SevenNet-0 (machine-learned potential) run on UPb2 [Cmmm] finished: volume per atom = 28.0 Å³/atom
r²SCAN run on Ba2AuSe (100) surface [Pmmn], 9.1 Å film finished: surface energy per unit area = 0.55 J m⁻²
HSE12s run on La3Pt8Zn [Cm], neutral antisite platinum on the lanthanum sublattice (Pt(La)) (next to 1 La, 12 Pt and 3 Zn), 36-atom cell finished: average DOS within approximately ±0.4 eV of the Fermi level = 0.394 states/eV per atom
TM run on ScZr3Zn8 [P3m1], tantalum dopant on a zirconium site (Ta(Zr)) (next to 12 Zn and 4 Zr), 1 in 9 (remark: doubtful: it includes the strain energy of another functional's geometry) finished: substitution energy E_sub = 0.69 eV
LDA run on Pt2NiCuAl6 (11-20) surface [P3m1], 6.2 Å film finished: WF = 4.71 eV
r²SCAN run on Hf4Co7Ge6 [Im-3m], titanium dopant on a hafnium site (Ti(Hf)), 1 in 8 finished: substitution energy E_sub = 0.38 eV
GGA-PBEsol run on BaCu2Sb2Se6 [P-1] finished: electron effective mass m* = 0.39 mₑ
PET-OMAD-S (machine-learned potential) run on Mg2YAu (010) surface [Cmcm], 15.2 Å film finished: surface energy per unit area = 0.95 J m⁻²
LDA run on NiAu2Zn2 (001) surface [C2/m], 15.9 Å film (remark: doubtful: it includes the strain energy of another functional's geometry) finished: surface energy per unit area = 1.49 J m⁻²
HSE run on Mg3La4Co2 (110) surface [P2/m], 13.2 Å film finished: calculated E_g = 0.00 eV
GGA-PBEsol run on ordered MgIn0.75Ga0.25 (110) surface [P4/mmm], 11.3 Å film finished: surface energy per unit area = 0.72 J m⁻²
GGA-PBEsol run on La2Ni3IrGe4 [P-4m2], cobalt dopant on a nickel site (Co(Ni)) (5-fold site), 1 in 12 finished: substitution energy E_sub = 0.38 eV
optB88-vdW run on TaW3S5Se3 [P1], neutral vacancy on the selenium sublattice (V(Se)) (site 1 of 3), 24-atom cell, from the pure elements (remark: doubtful: it includes the strain energy of another functional's geometry) finished: ΔE_f = 2.96 eV
r²SCAN run on ordered CsCl0.75Br0.25 (100) surface [I4/mmm], 7.0 Å film finished: ionisation energy = 5.78 eV
MACE-MPA-0 (machine-learned potential) run on Na5PuO6 [C2/m], neutral vacancy on the sodium sublattice (V(Na)) (site 2 of 3), 36-atom cell, from the pure elements finished: ΔE_f = 2.81 eV
HSE run on gadolinium oxyorthosilicate (Gd2SiO5) [P21/c], antimony dopant on a silicon site (Sb(Si)), 1 in 4 finished: calculated energy gap between occupied and unoccupied states = 1.672 eV, total magnetic moment per cell = 57 μ_B, largest atomic spin magnetic moment = 6.935 μ_B
r²SCAN run on Cd4SnGe3As8 [I-4m2] finished: formation enthalpy = -0.10 eV atom⁻¹
optB88-vdW run on gallium vanadate (GaVO4) [C2/m], (001) surface, 18.6 Å film finished: calculated E_g = 2.38 eV
r²SCAN run on MgCd2Te3 [P3m1], antimony dopant on a tellurium site (Sb(Te)) (site 5 of 6), 1 in 18 (remark: doubtful: the moment doesn't fit the electron count, so bands are partly filled on this k-mesh) finished: total magnetic moment per cell = 0.568 μ_B, largest atomic spin magnetic moment = 0.121 μ_B
r²SCAN run on Sc3InGa4O12 [C2/m] finished: volume per atom = 11.1 Å³/atom
r²SCAN run on In3Se2S2 [R3m], nitrogen dopant on a sulfur site (N(S)) (site 1 of 2), 1 in 8 finished: substitution energy E_sub = 1.36 eV
HSE run on PbCdSn2Te4 [C2/m], (010) surface, 8.8 Å film (remark: doubtful: it includes the strain energy of another functional's geometry) finished: surface energy per unit area = 0.16 J m⁻²
HSE run on KInF3 [R-3] finished: calculated E_g = 4.26 eV
LDA run on Ba4SbBr5 [C2/m] finished: calculated max. energy gap near E_F = 1.534 eV, calculated energy gap between occupied and unoccupied states = 1.534 eV